Computed values

| crystal | system | theory | nearest Si neighbor distance of the Ni solute [angstrom] | nearest Ti neighbor distance of the Ni solute [angstrom] | Bader charge of the Ni solute [e] | V$_{Vor}$(Ni solute) [Å3] |
|---|---|---|---|---|---|---|
| Ti-site Ni at the (131) twin boundary in the C54 phase of TiSi$_{2}$ | lowest-energy site, 1 solute per 0.73 nm², a < b < c setting | r2SCAN | 2.34 | 2.93 | -0.35 | 13.2 |